{"compound": "NaErP2S6", "space_group": "P-31c", "system": "(0001) surface, slab: large", "method": "the study of adsorption in HSE06 (starting from r2SCAN+rVV10's structures)", "HSE06 adsorption energy of CO [eV]": 0.01}
{"compound": "alumotantite (aluminum tantalate)", "system": "(001) surface plane", "method": "the study of adsorption in HSE06 (starting from r2SCAN's structures)", "HSE06 adsorption energy of CO [eV]": -0.42}
{"compound": "La3B2N5(010)", "space_group": "P2_1/c, #14", "method": "the study of adsorption in HSE06 (starting from r2SCAN's structures)", "HSE06 adsorption energy of CO [eV]": -1.26}
{"compound": "NdGaSb2(001)", "space_group": "I-42d, #122", "system": "slab: large", "method": "the study of adsorption in HSE06 (starting from r2SCAN's structures)", "HSE06 adsorption energy of CO [eV]": -0.54}
{"compound": "BiNbO4", "space_group": "Pnna", "system": "(101) surface", "method": "the study of adsorption in HSE06 (starting from r2SCAN's structures)", "HSE06 adsorption energy of CO [eV]": -0.24}
{"compound": "Ag2HgSnTe4", "space_group": "I-42m", "system": "(001) surface", "method": "the study of adsorption in HSE06 (starting from r2SCAN+rVV10's structures)", "HSE06 adsorption energy of CO [eV]": -0.03}
{"compound": "MgCd2ZnTe4(110)", "space_group": "I-4, #82", "method": "the study of adsorption in HSE06 (starting from r2SCAN's structures)", "HSE06 adsorption energy of CO [eV]": -0.38}
{"compound": "Bi2Sb2Te3Se3(11-20)", "space_group": "R3m, #160", "method": "the study of adsorption in HSE06 (starting from r2SCAN+rVV10's structures)", "HSE06 adsorption energy of CO [eV]": 0.04}
{"compound": "La2SbN(001)", "space_group": "P2_1/m, #11", "system": "slab: large", "method": "the study of adsorption in HSE06 (starting from r2SCAN's structures)", "HSE06 adsorption energy of CO [eV]": -0.17}
{"compound": "Ag6TcF12(0001)", "space_group": "R-3, #148", "method": "the study of adsorption in HSE06 (starting from r2SCAN's structures)", "HSE06 adsorption energy of CO [eV]": -0.48}
{"compound": "Ag2C3S3", "space_group": "P-1", "system": "(111) surface", "method": "the study of adsorption in HSE06 (starting from r2SCAN's structures)", "HSE06 adsorption energy of CO [eV]": -0.43}
{"compound": "SrSnO2(001)", "space_group": "Pmmn, #59", "method": "the study of adsorption in HSE06 (starting from r2SCAN+rVV10's structures)", "HSE06 adsorption energy of CO [eV]": -0.08}
{"compound": "Cd2Ge2AsP3", "space_group": "C2", "system": "(100) surface", "method": "the study of adsorption in HSE06 (starting from r2SCAN's structures)", "HSE06 adsorption energy of CO [eV]": -0.25}
{"compound": "beta-zinc diphosphide(100)", "space_group": "P2_1/c, #14", "method": "the study of adsorption in HSE06 (starting from r2SCAN's structures)", "HSE06 adsorption energy of CO [eV]": -0.37}
{"compound": "Mo5GeB2(001)", "space_group": "I4/mcm, #140", "method": "the study of adsorption in HSE06 (starting from r2SCAN's structures)", "HSE06 adsorption energy of CO [eV]": -2.468}
{"compound": "YPaO4(112)", "space_group": "I4_1/amd, #141", "method": "the study of adsorption in HSE06 (starting from r2SCAN's structures)", "HSE06 adsorption energy of CO [eV]": -0.20}